Computed values

Within perturbation theory (r2SCAN), tetragonal Cu₄MgNb₂Te₈ [I4̄m2, no. 119] (temperature: 600, bands: hse06, carriers: holes, doping: 19) is found to have an electronic permittivity, as AMSET was given it of 7.5. Within DFT-PBEsol, rhombohedral TiNb₄O₅ [R3̄m, no. 166] is found to have a formation energy of -2.2 eV/atom. Within Boltzmann equation in r2SCAN+rVV10, rhombohedral Be₅PoTe₄ [R3m, no. 160] (temperature: 300) is found to have a mean lattice thermal conductivity in r2SCAN with dispersion forces at 300 K of 42.1 W/(m K), a lattice thermal conductivity in its worst direction at 300 K by the Boltzmann equation in r2SCAN of 22.29 W/(m K), a ratio of the best direction's lattice thermal conductivity to the worst's at 300 K by the Boltzmann equation in r2SCAN of 2.34, a mean width of the phonons, as a share of their frequency, at 300 K by the Boltzmann equation in r2SCAN of 0.26 % and a share of the lattice thermal conductivity that is tunnelling between modes at 300 K by the Boltzmann equation in r2SCAN of 0.30 %. Y16O21N2 [P1] (wavelength: 266, thickness: 1000, diameter: 30, bias: 2, gap: HSE06, bands: semilocal) was studied in AMSET (on r2SCAN's bands), where its mobility of electrons in the photodiode equals 25.9 cm²/(V s) and its mobility of holes in the photodiode equals 5.2 cm²/(V s).